- Hf4H7O (space group P-43m): GGA-PBEsol (remark: doubtful: it includes the strain energy of another functional's geometry) energy of formation -0.9 eV per atom
- monoclinic ZrHf2PdSi4 (space group Pm): GGA-PBEsol energy of formation -0.7 eV per atom
- GeBiSbTe4, 2D form: DFT-LDA (remark: doubtful: it includes the strain energy of another functional's geometry) energy of formation -0.1 eV per atom
- HfSn3S8 (space group R-3m): GGA-PBE (remark: doubtful: it includes the strain energy of another functional's geometry) energy of formation -0.6 eV per atom
- tetragonal SrPd2AsSb (space group I4mm): r²SCAN (remark: doubtful: it includes the strain energy of another functional's geometry) energy of formation -0.8 eV per atom
- monoclinic InAlGaN2Sb (space group Cm), (1+1) SL: PW91 (remark: doubtful: it includes the strain energy of another functional's geometry) energy of formation -0.3 eV per atom
- monoclinic NaAgIn2Se4 (space group Pc), (2+2) SL: DFT-LDA (remark: doubtful: it includes the strain energy of another functional's geometry) energy of formation -0.5 eV per atom
- MoWRu4Co2 (space group P-6m2), 2 + 2 superlattice: DFT-LDA (remark: doubtful) energy of formation 0.1 eV per atom
- Zr2S3Te (space group C2): GGA-PBEsol energy of formation -1.0 eV per atom
- Y2Nb2N4SeS (space group P3m1), 2 + 2 superlattice: r²SCAN (remark: doubtful: it includes the strain energy of another functional's geometry) energy of formation -1.6 eV per atom
- trigonal ordered Cd0.5Zn0.5O (space group P3m1): SevenNet-0 (machine-learned potential) energy of formation -1.2 eV per atom
- CoNiSi2Ge2 (space group P4/mmm), 2 + 2 superlattice: r²SCAN (remark: doubtful: it includes the strain energy of another functional's geometry) energy of formation -0.2 eV per atom
- TaNbC2 (space group P-6m2): MACE-MPA-0 (machine-learned potential) energy of formation -0.2 eV per atom
- tetragonal Ti2CuRuNi2Al2 (space group P4mm), (1+1) SL: PET-OMat-S (machine-learned potential) energy of formation -0.5 eV per atom
- orthorhombic TaNbAsP (space group Pmm2), (2+2) SL: SevenNet-0 (machine-learned potential) energy of formation -0.7 eV per atom
- tetragonal Bi2O2S (space group I4/mmm): PBE+D3 (remark: doubtful: it includes the strain energy of another functional's geometry) energy of formation -1.0 eV per atom
- Cd2ZnHgS2Se2 (space group R3m), 1 + 1 superlattice: r2SCAN+D4 energy of formation -0.7 eV per atom
- orthorhombic Ru4Ir2CoNi (space group Pmmn), (2+2) SL: GGA-PBE energy of formation 0.1 eV per atom
- MoSe2, sheet: rev-vdW-DF2 energy of formation -0.6 eV per atom
- trigonal InBN2 (space group P3m1): PET-OMAD-S (machine-learned potential) energy of formation 0.0 eV per atom
- cubic TiWCo4 (space group F-43m): r²SCAN (remark: doubtful: it includes the strain energy of another functional's geometry) energy of formation 0.0 eV per atom
- MgCu2Sn (space group P63/mmc): MACE-MPA-0 (machine-learned potential) energy of formation -0.1 eV per atom
- trigonal ordered Mo0.5W0.5N (space group P3m1), (2+2) SL: GGA-PBE energy of formation -0.3 eV per atom
- trigonal TiMoC (space group P3m1): r²SCAN (remark: doubtful: it includes the strain energy of another functional's geometry) energy of formation -0.5 eV per atom
- trigonal Cs4PdPtC4 (space group P-3m1), (2+2) SL: PET-MAD-S 1.6 (machine-learned potential) energy of formation -0.2 eV per atom
- monoclinic PdNiSiGe (space group Pm), (1+1) SL: GGA-PBEsol energy of formation -0.5 eV per atom
- Cu2In5Sn (space group P4mm): PET-MAD-S 1.6 (machine-learned potential) energy of formation 0.1 eV per atom
- Bi2S3, 2D form: r2SCAN+D4 energy of formation -0.4 eV per atom
- orthorhombic ZrTaSi2 (space group Pmn21): GGA-PBEsol energy of formation -0.7 eV per atom
- rhombohedral Hg2PbGeO6 (space group R32), (2+2) SL: MACE-MPA-0 (machine-learned potential) energy of formation -0.9 eV per atom
- YAlN2 (space group P3m1): GGA-PBEsol energy of formation -1.3 eV per atom
- monoclinic Ru2Ni2GeSi3 (space group Pm): MACE-MPA-0 (machine-learned potential) energy of formation -0.5 eV per atom